compound; space group; system; method; remark; result
polar Pca2₁ phase of ZrO2 with 6.25 cat.% Al and compensating vacancies on 1.56% of O sites; -; clamped to the polar phase's (111) plane at 0% biaxial strain, in its own lowest orientation, one quasi-random Zr30Al2O63 cell; PBEsol; not checked against measurements; total energy relative to the ferroelectric orthorhombic (Pca2_1) film 0.0 meV per formula unit
InGaZnO4 quenched into the amorphous state at 270 K ps⁻¹; -; "Ga atom (bonded to 4 O; 3.08 Å from the defect) at interstitial H (charge -1; as H on metal; nearest metals In at 1.8 Å, Zn at 2.1 Å, In at 2.8 Å, Ga at 3.1 Å and Zn at 3.3 Å)"; r2SCAN; "not checked against measurements; a learned potential made the glass; usually not the lowest form at this charge; includes a lasting rearrangement of the glass; without the cell's charged background, about 0.2 eV higher per unit of positive charge; with the core hole its sign may differ"; "initial-state Ga 1s core-level shift (CLS) from the mean Ga binding energy in the defect-free film 0.07 eV; initial-state ΔBE(Ga 1s) vs. the same atom without the defect -0.11 eV"
monoclinic hafnium dioxide; P21/c; Li_Hf center, net spin 2 μB at charge +1 and 1 μB at charge 0; DD-r²SCAN; "the same atoms are lower as another defect; the host also self-traps holes; such values missed their lab check"; vertical photoionization energy for hole emission from charge state +1 2.67 eV
organosilicate glass (SiCOH) with 25% of its bridges as Si-CH2-Si (Si32C16O48H32 model); -; reaction Si-O + NH3 → Si-NH2 + H-O of one molecule with one Si-O bond, at one 1.64 Å bond picked as typical, with the attacked Si bonded to 2 O and 2 C, and the leaving O to 2 Si at an angle of 131° to the bond; rev-vdW-DF2 on r²SCAN+rVV10 geometries; "barely checked against measurements; the glass is a bond-switching model; probably about 0.2 eV too low, to judge by coupled cluster on molecules"; "energy of the transition state with respect to the separated reactants (free molecule and glass) 1.95 eV; reaction barrier measured from the molecule's most stable state beside the bond 2.16 eV"